Calculated properties

DFT (r2SCAN) run on PtSnV6 (Pm-3) finished: color coordinate L* = 83, a* = 0.00, color parameter b* = 2, chroma C* = 2
DFT (r2SCAN) run on Ag2Al4Ga (R-3m) finished: color coordinate L* = 91, a* = 1, color parameter b* = -1, chroma C* = 1
DFT (r2SCAN) run on AgAu10Ba (Pmmm) finished: color coordinate L* = 79, a* = -1, color parameter b* = 7, chroma C* = 7
DFT (r2SCAN) run on ordered Zr0.25Ti0.75Sb (R3) finished: color coordinate L* = 74, a* = 2, color parameter b* = 2, chroma C* = 3
DFT (r2SCAN) run on CGaSc2Ti (P4/mmm) finished: color coordinate L* = 78, a* = -3, color parameter b* = 0.00, chroma C* = 3
DFT (r2SCAN) run on Sc2Hf2Zr (R-3m) finished: color coordinate L* = 77, a* = 1, color parameter b* = 6, chroma C* = 6
DFT (r2SCAN) run on As4S3SiY8 (R-3m) finished: color coordinate L* = 60, a* = 3, color parameter b* = -5, chroma C* = 6
DFT (r2SCAN) run on Nb3RuB7 (Cmcm) finished: color coordinate L* = 83, a* = 0.00, color parameter b* = 6, chroma C* = 6
DFT (r2SCAN) run on L12 Au3Cu finished: color coordinate L* = 82, a* = 7, color parameter b* = 16, chroma C* = 18
r2SCAN+U run on B2FeNiO6 (R-3) finished: color coordinate L* = 38, a* = 5, color parameter b* = -13, chroma C* = 14
DFT (r2SCAN) run on Ag15Ba2Sn2 (R-3m) finished: color coordinate L* = 87, a* = 0.00, color parameter b* = 5, chroma C* = 5
DFT (r2SCAN) run on WPt8 (I4/mmm) finished: color coordinate L* = 87, a* = 0.00, color parameter b* = -1, chroma C* = 1
DFT (r2SCAN) run on AgAlSr (P2_1/c) finished: color coordinate L* = 82, a* = 1, color parameter b* = 6, chroma C* = 6
DFT (r2SCAN) run on P2SY3 (P-3m1) finished: color coordinate L* = 56, a* = -2, color parameter b* = -7, chroma C* = 7
DFT (r2SCAN) run on PbSe2Ta (P-6m2) finished: color coordinate L* = 68, a* = -2, color parameter b* = 1, chroma C* = 2
DFT (r2SCAN) run on Ag2GaS4Sr (I-42m) finished: color coordinate L* = 49, a* = -2, color parameter b* = -2, chroma C* = 3